Crystal  Space group  System  Theory  Remark  Result
tetragonal Sc$_2$MnAuC  P4/mmm, no. 123  -  HSE03  not the ground state  electronic density of states near the Fermi level (within about 0.2 eV) 0.282 states/eV per atom; spin polarization near the Fermi level 40.58 %
tetragonal Co$_2$PdPt$_4$  I4mm, no. 107  on the lattice of Co2PdNi4  GGA-PBEsol  -  electronic density of states near the Fermi level (within about 0.2 eV) 1.099 states/eV per atom; spin polarization near the Fermi level -6.01 %; largest on-site spin moment 1.485 Bohr magnetons
Hg2Cd2STe3  Pmmm  -  r²SCAN  -  electronic density of states near the Fermi level (within about 0.2 eV) 0.322 states/eV per atom
tetragonal Y$_3$CuO  P4/mbm, no. 127  -  GGA-PBEsol  -  electronic density of states near the Fermi level (within about 0.2 eV) 0.769 states/eV per atom; Hill-averaged shear modulus G$_H$ 47.73 GPa; polycrystalline Young's modulus (Hill) 121.3 GPa; elastic modulus C$_{11}$ 154.5 GPa; elastic modulus C$_{12}$ 56.83 GPa; elastic modulus C$_{13}$ 53.26 GPa
NpRh2Ge2  I4/mmm  +0.5% biaxial strain in the (110) plane  AM05  -  electronic density of states near the Fermi level (within about 0.2 eV) 2.112 states/eV per atom; spin polarization near the Fermi level 78.52 %; largest on-site spin moment 3.731 Bohr magnetons
Sc6AlGaO2  Fmmm  -0.5% uniaxial strain along [010]  r²SCAN  -  electronic density of states near the Fermi level (within about 0.2 eV) 0.524 states/eV per atom; strain energy 0.257 meV/atom; uniaxial stress (+ tensile, − compressive) -0.997 GPa
monoclinic Mn$_3$FeB$_3$C  Pm, no. 6  -  AM05  -  electronic density of states near the Fermi level (within about 0.2 eV) 0.535 states/eV per atom; spin polarization near the Fermi level -38.48 %; largest on-site spin moment 1.680 Bohr magnetons
FeRu7  Fm-3m  -  r²SCAN  -  electronic density of states near the Fermi level (within about 0.2 eV) 0.928 states/eV per atom; spin polarization near the Fermi level -6.60 %; largest on-site spin moment 2.755 Bohr magnetons
Ca2Pt2GaSn3  Cm  -  v2-sregTM  -  electronic density of states near the Fermi level (within about 0.2 eV) 0.322 states/eV per atom
orthorhombic W$_3$Ru$_3$AgAl  Pmm2, no. 25  -  GGA-PBEsol  -  electronic density of states near the Fermi level (within about 0.2 eV) 0.933 states/eV per atom
tetragonal Sn$_2$SeTe  P4/mmm, no. 123  on the lattice of Ge2SeTe  LDA (VWN)  -  electronic density of states near the Fermi level (within about 0.2 eV) 0.140 states/eV per atom
rhombohedral Pt$_2$NiTi$_3$  R3m, no. 160  -  r²SCAN  -  electronic density of states near the Fermi level (within about 0.2 eV) 1.026 states/eV per atom
monoclinic CoPt$_3$GeSi$_3$  Pm, no. 6  -0.8% biaxial strain in the (010) plane  r²SCAN  -  electronic density of states near the Fermi level (within about 0.2 eV) 0.266 states/eV per atom; strain energy 1.527 meV/atom; average in-plane normal stress (+ tensile, − compressive) -2.141 GPa
rhombohedral LaLuPBi  R3m, no. 160  -  rSCAN  -  electronic density of states near the Fermi level (within about 0.2 eV) 0.164 states/eV per atom; ⟨v$_F$⟩ 5.491 10⁵ m/s
BaCu2As2  P4/nmm  -  GGA-PBEsol  doubtful  electronic density of states near the Fermi level (within about 0.2 eV) 0.381 states/eV per atom
Hf2CoSi2  C2/m  -  DFT-LDA  -  electronic density of states near the Fermi level (within about 0.2 eV) 0.649 states/eV per atom
tetragonal ZrNb$_2$Mn  P4/mmm, no. 123  +4.5% uniaxial strain along [110], other dimensions held  vdW-DF2  -  electronic density of states near the Fermi level (within about 0.2 eV) 1.072 states/eV per atom; ⟨v$_F$⟩ 3.331 10⁵ m/s; strain energy 18.81 meV/atom; uniaxial stress (+ tensile, − compressive) 7.254 GPa
Sn6CO2  P-31m  -  r2SCAN+rVV10  -  electronic density of states near the Fermi level (within about 0.2 eV) 0.335 states/eV per atom
monoclinic TiCr$_2$S$_6$  C2/m, no. 12  -  r2SCAN+rVV10  -  electronic density of states near the Fermi level (within about 0.2 eV) 0.397 states/eV per atom; spin polarization near the Fermi level 52.56 %; largest on-site spin moment 2.531 Bohr magnetons
monoclinic Ni$_4$CoSn  C2/m, no. 12  -  r²SCAN  -  electronic density of states near the Fermi level (within about 0.2 eV) 0.733 states/eV per atom; spin polarization near the Fermi level -46.90 %; largest on-site spin moment 1.780 Bohr magnetons
rhombohedral Hg$_6$Cu  R$\bar{3}$m, no. 166  -  PBEsol+SOC  -  electronic density of states near the Fermi level (within about 0.2 eV) 0.304 states/eV per atom
hexagonal AgCu$_3$Au$_3$In  P$\bar{6}$m2, no. 187  at 3 GPa  GGA-PBEsol  -  electronic density of states near the Fermi level (within about 0.2 eV) 0.233 states/eV per atom
orthorhombic LaAuZn$_2$Si  Imm2, no. 44  +2.4% uniaxial strain along [100]  SCAN  -  electronic density of states near the Fermi level (within about 0.2 eV) 0.342 states/eV per atom
tetragonal V$_5$Mo$_2$  I4/mmm, no. 139  -  r²SCAN  -  electronic density of states near the Fermi level (within about 0.2 eV) 1.201 states/eV per atom